First-principles data

[SevenNet-0+D3(BJ) (machine-learned potential)] ScAl2GaO6 (R3): mean atomic volume = 9.6 Å^3/atom
[SevenNet-l3i5 (machine-learned potential)] CoNiGeSi (P2₁, No. 4): mean atomic volume = 12.0 Å^3/atom